DFT results

Within PBE0-D3(BJ) on r²SCAN+rVV10 geometries, the reaction Si-N + H2 → Si-H + H-N of one molecule with one Si-N bond in a-Si2N2O (single representative site, d(Si–N) = 1.69 Å, attacked Si coordination: 1 O + 3 N, leaving N coordination: 3 Si, ∠Si–N–Si = 90° and 156° to the breaking bond) (remark: not checked against measurements; a learned potential made the glass) is found to have an energy of the molecule beside the bond before it reacts (relative to the free gas and the empty glass) of 0.23 eV.
The reaction Si-CH3 + NH3 → Si-NH2 + CH4 of one molecule with one Si-CH3 bond in amorphous Si40C44H60 (SiC:H, [H] = 42 at.%) (at a representative 1.88 Å Si–C bond, with the attacked Si coordinated by 4 C, and the leaving C by 3 H and 1 Si at 106°, 108° and 120° to that bond) was studied in PBE0-D3(BJ) on r²SCAN+rVV10 geometries (remark: not checked against measurements; the glass is a bond-switching model), where its energy of the molecule beside the bond before it reacts (relative to the free gas and the empty glass) equals -0.04 eV.
Within r²SCAN on r²SCAN+rVV10 geometries, the reaction Si-N + H2 → Si-H + H-N of one molecule with one Si-N bond in Si28B24N54C8H10 model of amorphous SiBCN with 8 at.% hydrogen (single representative site, r(Si–N) = 1.74 Å, 4 N on the attacked Si, 1 B + 2 Si on the leaving N, angles to the bond 116°/121°) (remark: not checked against measurements; the glass is a bond-switching model; other bonds change too; this glass's gap and easiest reactions may be those of defects) is found to have an energy of the molecule beside the bond before it reacts (relative to the free gas and the empty glass) of 0.55 eV.
Within PBE0-D3(BJ) on r²SCAN+rVV10 geometries, the reaction Si-CH3 + H2S → Si-SH + CH4 of one molecule with one Si-CH3 bond in non-crystalline SiCN hydrogenated to 39 at.% H (cell formula Si36N22C28H54) (for cleavage of one typical 1.85 Å bond between the Si under attack (bound to 1 H, 2 N, 1 C) and the departing C (bound to 3 H, 1 Si, at 110°, 111° and 111° to that bond)) (remark: not checked against measurements; the glass is a bond-switching model) is found to have an energy of the molecule beside the bond before it reacts (relative to the free gas and the empty glass) of -0.49 eV.
The reaction Si-O + HF → Si-F + H-O of one molecule with one Si-O bond in borophosphosilicate glass with a 3:2:14 molar ratio of boron to phosphorus to silicon (model composition Si28B6P4O75) (for one representative 1.61 Å Si–O bond, attacked Si coordinated by 4 O, leaving O by 2 Si, Si–O–Si angle 150°) was studied in r²SCAN+rVV10 (remark: not checked against measurements; the glass is a bond-switching model), where its energy of the molecule beside the bond before it reacts (relative to the free gas and the empty glass) equals -0.45 eV.
The reaction Si-Si + H2O → Si-OH + H-Si of one molecule with one Si-Si bond in hydrogenated amorphous silicon, with 10% H (modelled as H12Si108) (at one 2.43 Å bond picked for a low transition state and for a low product, with the attacked Si bonded to 4 Si, and the leaving Si to 4 Si at angles of 62°, 91° and 119° to the bond) was studied in PBE0-D3(BJ) on r²SCAN+rVV10 geometries (remark: not checked against measurements; a learned potential made the glass; some cells of the glass have a lower form), where its energy of the molecule beside the bond before it reacts (relative to the free gas and the empty glass) equals 0.09 eV.
Within r²SCAN on r²SCAN+rVV10 geometries, the reaction Si-O + H2O → Si-OH + H-O of one molecule with one Si-O bond in phosphorus-doped oxide (PSG) with 1 P per 8 Si (Si32P4O74 cell) (one scissile bond of 1.63 Å selected for a low-lying transition state, with 4 O around the target Si and 2 Si around the leaving O, whose other bond is at 126° to it) (remark: not checked against measurements; the glass is a bond-switching model) is found to have an energy of the molecule beside the bond before it reacts (relative to the free gas and the empty glass) of -0.23 eV.
Within r²SCAN on r²SCAN+rVV10 geometries, the reaction Si-CH3 + NH3 → Si-NH2 + CH4 of one molecule with one Si-CH3 bond in porous OSG (SiCOH) with CH3/Si = 2/3 (Si27C18O45H54 cell) (site selected as typical, Si–C distance 1.84 Å, first shell of 3 O and 1 C for the attacked Si, 3 H and 1 Si for the leaving C, Si–C–neighbor angles 111°, 111°, 112°) (remark: not checked against measurements; the glass is a bond-switching model) is found to have an energy of the molecule beside the bond before it reacts (relative to the free gas and the empty glass) of -0.14 eV.
The reaction Ti-O + H2O → Ti-OH + H-O of one molecule with one Ti-O bond in amorphous TiO2 (at one 1.92 Å bond picked as typical, with the attacked Ti bonded to 6 O, and the leaving O to 3 Ti at angles of 97° and 155° to the bond) was studied in r²SCAN on r²SCAN+rVV10 geometries (remark: not checked against measurements; a learned potential made the glass; other bonds change too; the search is unsure in glasses with a metal), where its energy of the molecule beside the bond before it reacts (relative to the free gas and the empty glass) equals 0.63 eV.
The reaction Ga-O + H2O → Ga-OH + H-O of one molecule with one Ga-O bond in a-Ga2O3 (for one 1.89 Å Ga–O bond chosen for its low-energy transition state, attacked Ga coordinated by 5 O, leaving O by 3 Ga, Ga–O–Ga angles 103° and 118° to that bond) was studied in r²SCAN+rVV10 (remark: not checked against measurements; a learned potential made the glass; other bonds change too; the search is unsure in glasses with a metal), where its energy of the molecule beside the bond before it reacts (relative to the free gas and the empty glass) equals -0.65 eV.
Within r²SCAN+rVV10, the reaction Si-O + NH3 → Si-NH2 + H-O of one molecule with one Si-O bond in CH2-bridged OSG (SiCOH) with CH2 at 25% of the bridging sites (modeled as Si32C16O48H32) (one scissile bond of 1.62 Å selected for a low-lying transition state, with 4 O around the target Si and 2 Si around the leaving O, whose other bond is at 162° to it) (remark: not checked against measurements; the glass is a bond-switching model) is found to have an energy of the molecule beside the bond before it reacts (relative to the free gas and the empty glass) of -0.32 eV.
The reaction Si-F + HBr → Si-Br + HF of one molecule with one Si-F bond in fluorosilicate glass (SiOF) with 7% F (modelled as Si36F8O68) (at one 1.59 Å bond picked for a low transition state, with the attacked Si bonded to 1 F and 3 O, and the leaving F to 1 Si) was studied in r²SCAN+rVV10 (remark: not checked against measurements; the glass is a bond-switching model), where its energy of the molecule beside the bond before it reacts (relative to the free gas and the empty glass) equals -0.26 eV.